Simulation summary

| Formula | Symmetry | System | Method | Remark | Result |
|---|---|---|---|---|---|
| monoclinic HfO2 | P21/c | N on O's site, on the O site with 3 Hf neighbours at a mean 2.08 Å, net spin 1 μB at charge +2 and 0 μB at charge +1, in a metastable form at charge +1 | DD-r2SCAN | it has rearranged away from the named sites; one charge is never the lowest (negative U) | ΔQ (+2/+1) 4.72 amu^½ Å; maximum ionic displacement between the +2 and +1 charge states 0.44 angstrom |
| 4H-SiC | - | vacancy–O defect pair (Va_Si–O_C), C_h–Si_k site pair, total magnetization 1 μ_B (q = +1) and 2 μ_B (q = 0) | HISS | may be a broken-symmetry spin state | ΔQ (+1/0) 0.82 amu^½ Å; maximum ionic displacement between the +1 and 0 charge states 0.11 angstrom |
| β-Si3N4 | P6_3/m | Al-for-Si substitution (Al_Si), total spin moment of 1 μB in the 0 charge state and 0 μB in the -1 charge state | HSE06 | - | ΔQ (0/-1) 1.10 amu^½ Å; maximum ionic displacement between the 0 and -1 charge states 0.11 angstrom |